Compound  Symmetry  Case  Functional  Remark  Result
β-Si₃N₄ (0001) surface with NH₂ and NH densities of 6.0 and 6.0 nm⁻², respectively  -  reaction N-H* + N-HfCl3* → (N)2HfCl2* + HCl (later ligand exchange; following N-H* + HfCl4 → N-HfCl3* + HCl; the grafted Hf is bonded to one N and three NH2 of the surface), 1.50 nm² cell  rev-vdW-DF2//r²SCAN+rVV10  not checked against measurements  overall reaction energy, products separated 1.42 eV; ΔE_rxn (adsorbed products, before desorption) 1.02 eV; energy cost of desorbing the gaseous product from the surface 0.39 eV
adsorbed 1,3-C6H8 (cyclohexadiene) on Ru(101̄5)  -  chd: 1,3-cyclohexadiene  RPBE//rev-vdW-DF2  the same calculation in rev-vdW-DF2 missed its lab check on binding energies  free energy of adsorption with harmonic vibrational contributions at 200 °C and 10 Pa -0.28 eV; free energy of adsorption with harmonic vibrational contributions at 300 °C and 10 Pa -0.01 eV; free energy of adsorption with harmonic vibrational contributions at 400 °C and 10 Pa 0.26 eV
bare tungsten(110)  -  reaction HfCp(NMe2)3 → C11H22HfN3* + H* (by C-H scission; HfCp(NMe2)3 = (cyclopentadienyl)tris(dimethylamido)hafnium) at a full inhibitor layer of 3-hexyne (bound by hexyne → C6H9* + ½ H2; 3.4 per nm²), 1.48 nm² cell  optB88-vdW//r²SCAN+rVV10  not checked against measurements  transition-state energy referenced to the reactants at infinite separation 1.84 eV; surface reaction barrier starting from the adsorbed state 2.84 eV; TS energy on the inhibited surface relative to that on the uninhibited surface, each at its best site 4.37 eV
bare wurtzite ZnO(10-10)  -  reaction Zn* + TaCl5(g) → [1 Ta in Zn's place, with 3 Cl adsorbed]* + ZnCl2(g) at a top Zn atom (originally bonded to 3 O), 1.34 nm² cell  r²SCAN+rVV10  not checked against measurements  ΔE of the conversion reaction -4.02 eV
AlMe2Cl adsorbed on bare monoclinic WO3(001)  -  coverage 0.92 per nm², intact  RPBE-D3//r²SCAN+rVV10  not checked against measurements; at best metastable, as a reacted form is lower in r2SCAN+rVV10  adsorption energy referenced to ½ [Me2AlCl]2 -0.56 eV
TiBr4 adsorbed on bare RuAl(110)  -  coverage 1.00 per nm², intact  rev-vdW-DF2  partly dissociated, with a bond stretched by over 18%; at best metastable, as a reacted form is lower in r2SCAN+rVV10  closest bonding distance of adsorbate Ti to surface Ru 2.13 Å
Si•(O₂Si) dangling bond near the Si(110)/SiO₂ boundary  -  1.4 Å into the amorphous SiO2 from interface 1, total charge 0, reaction: Si• + H2 → Si-H + H  r²SCAN + harmonic transition-state theory  one path at one site in one model; the released atom ends up bonded, not free; only H's modes are counted; no tunnelling; the same calculation in HSE06 missed its lab check  k_f,H/k_f,D at 125 °C 4.2; k_f,H/k_f,D at 400 °C 2.7; k_H/k_D for the reverse reaction at 125 °C 2.7; k_H/k_D for the reverse reaction at 400 °C 1.9
monoclinic hafnia  -  interstitial Co atom, in the lowest form on its migration path  hybrid DFT (HSE06)  a rival form or path lies close; not checked against measurements  relaxation volume of the defect with charge +2, electron chemical potential at the VBM 5.7 Å3; defect relaxation volume in charge state +2 at E_F = E_CBM 5.8 Å3
gas-phase dissociation tBuCOOH → CH3C(CH2)(CH3)C(O)OH + H  -  parent molecule: pivalic acid  ωB97M-V//ωB97X-D3(BJ)  not checked against measurements  bond dissociation energy (BDE) at 0 K 4.34 eV
H-terminated Si(111) (one H per surface Si atom)  -  etch step (*Si)3Si• + FNO(g) → (*Si)3SiF + NO(g) (the dangling bond taking F from FNO), 1.15 nm² cell  HSE06-D3(BJ)//r²SCAN+rVV10  not checked against measurements  energy change on adsorption of the intact reactant (negative if bound) -1.13 eV
cobalt disilicide  No. 225  fluorite-type structure, in tension along [110], other stresses relaxed  DFT (r2SCAN)  not checked against measurements; in r2SCAN an instability sets in before the peak  nominal tensile strain at the stress maximum 16.2 %
the gas-phase silylation VOCl3 + SiH4 → VO(SiH3)Cl2 + HCl  -  -  transition-state theory with Eckart tunneling on PBE0-D3(BJ)//ωB97X-D3(BJ)  not checked against measurements  decadic logarithm of the reaction rate constant in cm³ per molecule per second at 100 °C in the high-pressure limit -32.8; decadic logarithm of the reaction rate constant in cm³ per molecule per second at 200 °C in the high-pressure limit -28.5; decadic logarithm of the reaction rate constant in cm³ per molecule per second at 300 °C in the high-pressure limit -25.6; decadic logarithm of the reaction rate constant in cm³ per molecule per second at 400 °C in the high-pressure limit -23.6
amorphous 1:3:2 indium-gallium-zinc oxide  -  O atom (bonded to 1 In, 1 Ga and 2 Zn; 3.42 Å from the defect) at interstitial H (charge -1; as a hydroxyl; nearest metals Zn at 2.4 Å, In at 2.7 Å, In at 2.8 Å, Ga at 2.8 Å and Ga at 3.0 Å)  LAK on r²SCAN geometries  such values missed their lab check; a learned potential made the glass; it may ionize in a larger cell; metals trap two of the electrons, and in HSE06 such forms are almost never as stable as charge +1  ¹⁷O C_Q 1.18 MHz
ethylcyclopentadienyl adsorbates on iridium (211)  -  1.82 nm² cell  r²SCAN+rVV10//rev-vdW-DF2  not checked against measurements; a forced packing, past saturation  average formation energy per adsorbate at a coverage of 3.8 nm⁻², relative to gas-phase CH₄ and H₂ 6.26 eV; average formation energy per adsorbate at a coverage of 4.4 nm⁻², relative to gas-phase CH₄ and H₂ 6.62 eV
gas-phase silylation reaction ScCl₃ + SiH₄ → Sc(SiH₃)Cl₂ + HCl  -  -  PW6B95-D3(BJ)//ωB97X-D3(BJ)  not checked against measurements  heat of reaction ΔH at 298 K 219.8 kJ/mol
Sc-doped polar orthorhombic (Pca2_1) ZrO₂ with Sc on 6.25% of cation sites, compensating vacancies on 1.56% and uncompensated vacancies on 1.56% of the O sites  -  stress-free, one quasi-random Zr30Sc2O62 cell  HSE06 on r²SCAN+rVV10 geometries  not checked against measurements  calculated energy gap (counting any defect levels) 2.20 eV
exit-channel complex of the gas-phase MoO₂F₂ + Al(C₂H₅)₃ → MoO₂(C₂H₅)F + Al(C₂H₅)₂F ligand exchange  -  singlet  r²SCAN-D4//ωB97X-D3(BJ)  not checked against measurements  H(298 K) − ΣH(free reactants, 298 K) -208.3 kJ/mol
the gas-phase reaction Pt(MeCp)Me3 → PtMe3 + MeCp  -  -  a collision-limit estimate on ωB97M(2)//PBE0-D3(BJ)  not checked against measurements; far from the other functionals  common logarithm of an upper bound on the high-pressure-limit rate constant in s⁻¹ at 200 °C -16.6; common logarithm of an upper bound on the high-pressure-limit rate constant in s⁻¹ at 300 °C -10.0; common logarithm of an upper bound on the high-pressure-limit rate constant in s⁻¹ at 400 °C -5.4
clean α-Al₂O₃(0001) slab  -  F atom (in F5Mo; bonded to Mo, and to Al of the surface; one of 3 alike) of the adsorbed product of the step MoF6 → MoF5* + F*, coverage 0.73 per nm²  r²SCAN ΔSCF on r²SCAN+rVV10 geometries  not checked against measurements; the product may have lower forms  initial-state contribution to the fluorine 1s chemical shift from fluorine bonded to molybdenum in MoF₆ vapour -1.63 eV
t-phase HfO₂ (space group P42/nmc) with 6.25 cation% Ti  -  clamped to the polar phase's (111) plane at +1% biaxial strain, in its own lowest orientation, one quasi-random Hf30Ti2O64 cell  DFT (PBEsol)  the same calculation in r2SCAN+rVV10 missed its lab check; the tetragonal cell is distorted, and is tetragonal only on average  mean static dielectric constant at fixed strain 52.2; strain-clamped static relative permittivity normal to the film, c axis at about 55° to the normal 56.9; lowest principal clamped static permittivity ε^S 19.8; intermediate principal static dielectric constant at constant strain 48.2; largest eigenvalue of the static dielectric tensor at fixed strain 88.7
single Ru adatom on the Cu(111) surface alloy with 25 at.% Pd in the outermost layer  -  -  r²SCAN+rVV10  not checked against measurements; the added element's arrangement is assumed  surface migration energy by the hopping mechanism, easiest direction 0.221 eV
dissociative attachment process e + ReF₄ → F⁻ + ReF₃ in the gas phase  -  -  CCSD(T)//ωB97X-D3(BJ)  not checked against measurements  reaction threshold energy from thermochemistry at 0 K 1.26 eV
gas-phase reaction MgCp(tBu) → MgCp + tBu  -  -  a collision-limit estimate on r²SCAN-D4//PBE0-D3(BJ)  not checked against measurements  common logarithm of an upper bound on the high-pressure-limit rate constant in s⁻¹ at 200 °C -0.4; common logarithm of an upper bound on the high-pressure-limit rate constant in s⁻¹ at 300 °C 2.9; common logarithm of an upper bound on the high-pressure-limit rate constant in s⁻¹ at 400 °C 5.3
gas-phase dissociative ionization e⁻ + SeCl(SMe) → Se(SMe)⁺ + Cl + 2 e⁻  -  -  PBE0-D3(BJ)//ωB97X-D3(BJ)  not checked against measurements  reaction threshold energy from thermochemistry at 0 K 10.92 eV